Simulation summary

- BiMn2O8Pt in #65: r2SCAN avg. spin mag. moment per Mn (own + induced) 3.48 μB
- F6InMnSc in #149: r²SCAN+U avg. spin mag. moment per Mn (own + induced) 5 μB
- CoMoRu2 in #123: r2SCAN (remark: With all its spins parallel, the crystal lies 10 meV per spin above this order in r2SCAN, which is far less than in the model. So its spins don't follow the model, and none of these values can be relied on) avg. spin mag. moment per Co (own + induced) 0.73 μB
- Al2CoZr6 in #189: r2SCAN avg. spin mag. moment per Co (own + induced) 0.07 μB
- CrRh2Zn in #123: r2SCAN avg. spin mag. moment per Cr (own + induced) 2.54 μB
- Ba3Mo2O9Zn in #5: r²SCAN+U avg. spin mag. moment per Mo (own + induced) 1 μB
- CaCl8Li2Mo in #2: r²SCAN+U+rVV10 avg. spin mag. moment per Mo (own + induced) 2 μB
- AsBiFeO5 in #2: r²SCAN+U avg. spin mag. moment per Fe (own + induced) 4 μB